DFT results

With MS1, we obtain for orthorhombic MoSrO₃ a mean atomic volume of 12.7 Å^3/atom.
Calculations on AlIr₇ [Immm] with DFT-PBEsol yield a mean atomic volume of 14.0 Å^3/atom.
With DFT-HSE06, we obtain for Tl₃Sb₂AsTe₆ [C2/m] a mean atomic volume of 32.8 Å^3/atom.
Calculations on HfScP₂ [R-3m] with SevenNet-l3i5 (machine-learned potential) yield a mean atomic volume of 18.2 Å^3/atom.